DFT results

At the transition-state theory on r2SCAN+rVV10 level, the reaction B2H6 → B2H5* + H* (opening one of the surface's Si-Si bonds) on Cl-passivated Si(100)-2×1 with each dimer atom bonded to one Cl (A = 1.18 nm², P = 10 Pa) (remark: this method missed its lab check on sticking probabilities; the product can fall back, so it assumes a further step that takes 1 s; with estimated vibrations) shows a log10 of the net rate per site in s⁻¹ at 150 °C, ignoring competing reactions of -26.5, a log10 of the net rate per site in s⁻¹ at 250 °C, ignoring competing reactions of -21.2, a log10 of the net rate per site in s⁻¹ at 350 °C, ignoring competing reactions of -18.8 and a log10 of the net rate per site in s⁻¹ at 450 °C, ignoring competing reactions of -17.8.

According to transition-state theory on r2SCAN+rVV10, the reaction O-H* + MoO2Cl2 → O-MoO2Cl* + HCl at a full inhibitor layer of (dimethylamino)trimethylsilane (bound by SiMe3(NMe2) + H* → SiC3H9* + C2H7N; 2.7 per nm²), less one molecule per cell, on OH-terminated a-WO3 (4.1 OH/nm²) as a model for tungsten native oxide (A = 1.46 nm², P = 10 Pa) (remark: not checked against measurements; one patch of a glass that a learned potential made; with estimated vibrations) has a log10 of the net rate per site in s⁻¹ at 250 °C, ignoring competing reactions of -6.4, a log10 of the net rate per site in s⁻¹ at 400 °C, ignoring competing reactions of -5.2 and a log10 of the net rate per site in s⁻¹ at 550 °C, ignoring competing reactions of -4.4.